Calculated properties

At the HSE06 level, the (11-20) surface of TaNbW4 (P-3m1) (6.8 Å film) shows a computed band gap of 0.00 eV. At the PBEsol level, BaHfAs₂ (R3̄m) shows an elastic constant C13 of 52.34 GPa, an elastic constant C33 of 133.1 GPa, an elastic constant C44 of 58.00 GPa, a Poisson's ratio (Hill average) of 0.260, a longitudinal speed of sound in a polycrystal of 4.042 km/s and a transverse speed of sound in a polycrystal of 2.303 km/s. According to PBEsol, a freestanding sheet of Ta₅Se₂ has a work function of 3.86 eV. At the HSE06+D3(BJ) level, a hafnium-on-niobium substitution in 2H-NbSe₂ (P6₃/mmc) (1 in 8) (remark: doubtful: the cells may differ in a second way, such as a distortion that only some of them made, so their differences needn't come from the stated change) shows a density of states within about 0.4 eV of the Fermi level of 0.430 states/eV per atom.